Computed values

Pd4In3Sn3 intermetallic in P2/c, No. 13 by PET-OMat-S (machine-learned potential) → ΔHf -0.41 eV per atom
Rb2BaPb2Te4 in C2/m by PET-OMat-S (machine-learned potential) → ΔHf -0.91 eV per atom
Ag2InH5 in Cmcm by DFT-r2SCAN (remark: doubtful: it includes the strain energy of another functional's geometry) → ΔHf 0.37 eV per atom
NbAg3 intermetallic in Fm-3m, No. 225 by DFT-r2SCAN → ΔHf 0.39 eV per atom